DFT results

Task: estimate the N12 result for Sn₃Se₅Te in No. 146.
Answer: orientationally averaged effective hole mass (harmonic average) 0.743 m_e

Q: What does DFT-r2SCAN give for LiNbO₂ (lithium niobite) in No. 194 (uniaxial strain ε = +3% along [11̄00])?
A: The orientationally averaged effective hole mass (harmonic average) is 0.633 m_e, the elastic strain energy is 10.25 meV atom⁻¹ and the stress along the uniaxial loading direction (positive for tension) is 11.42 GPa.